Calculated properties

rev-vdW-DF2 predicts that the reaction Ru(C2H5)Cp(CO)2* + O* → Ru(cyclo[CCHCHCHCH])(C2H5)(CO)2* + OH* on Ru(0001) precovered with 7.5 O per nm² (surface cell area 1.59 nm²) has a C-H bond length in the transition state (breaking bond) of 1.29 angstrom, a H-O bond length in the transition state (forming bond) of 1.42 angstrom, an absolute value of the transition-state imaginary frequency, frozen slab of 1026 cm-1, a q_ads(TS), net Bader charge of -1.22 e and a zero-point energy correction to the forward activation energy of -0.17 eV.